First-principles data

* rhombohedral ErOF: r²SCAN Vzz at the O nucleus -0.56 ×10²¹ V/m², oxygen electric field gradient (EFG) asymmetry parameter 0.00, magnitude of e²qQ/h at the O site 0.345 MHz, highest NQR transition frequency for O 0.104 MHz, Vzz at the F nucleus 1.11 ×10²¹ V/m², fluorine electric field gradient (EFG) asymmetry parameter 0.00
* ScZrNS [R3m]: r²SCAN Vzz at the S nucleus 2.55 ×10²¹ V/m², sulfur electric field gradient (EFG) asymmetry parameter 0.00, magnitude of e²qQ/h at the S site 4.28 MHz, highest NQR transition frequency for S 2.14 MHz
* C7H8N2OS [P21/c]: r2SCAN+rVV10 Vzz at the O nucleus -15.2 ×10²¹ V/m², oxygen electric field gradient (EFG) asymmetry parameter 0.06, magnitude of e²qQ/h at the O site 9.40 MHz, highest NQR transition frequency for O 2.82 MHz, Vzz at the S nucleus 17.2 ×10²¹ V/m², sulfur electric field gradient (EFG) asymmetry parameter 0.93
* ScNiSr₂PO₃ [P4/nmm]: r²SCAN Vzz at the Ni nucleus 0.95 ×10²¹ V/m², nickel electric field gradient (EFG) asymmetry parameter 0.00, magnitude of e²qQ/h at the Ni site 3.73 MHz, highest NQR transition frequency for Ni 1.86 MHz, Vzz at the Sc nucleus 6.42 ×10²¹ V/m², scandium electric field gradient (EFG) asymmetry parameter 0.00
* Al₂GaZnCa [I4mm]: r²SCAN Vzz at the Ca nucleus 1.01 ×10²¹ V/m², calcium electric field gradient (EFG) asymmetry parameter 0.00, magnitude of e²qQ/h at the Ca site 0.995 MHz, highest NQR transition frequency for Ca 0.213 MHz, Vzz at the Zn nucleus -2.52 ×10²¹ V/m², zinc electric field gradient (EFG) asymmetry parameter 0.00
* Mn₂HfSi₂ [I4/mmm]: r²SCAN Vzz at the Hf nucleus -8.37 ×10²¹ V/m², hafnium electric field gradient (EFG) asymmetry parameter 0.00, magnitude of e²qQ/h at the Hf site 682 MHz, highest NQR transition frequency for Hf 146 MHz, Vzz at the Mn nucleus 3.24 ×10²¹ V/m², manganese electric field gradient (EFG) asymmetry parameter 0.00
* VMgGe [P4/nmm]: r²SCAN Vzz at the Mg nucleus -1.48 ×10²¹ V/m², magnesium electric field gradient (EFG) asymmetry parameter 0.06, magnitude of e²qQ/h at the Mg site 7.13 MHz, highest NQR transition frequency for Mg 2.14 MHz, Vzz at the V nucleus -2.44 ×10²¹ V/m², vanadium electric field gradient (EFG) asymmetry parameter 0.22
* NiPTe [Pbcn]: r2SCAN+rVV10 Vzz at the Te nucleus 29.5 ×10²¹ V/m², tellurium electric field gradient (EFG) asymmetry parameter 0.86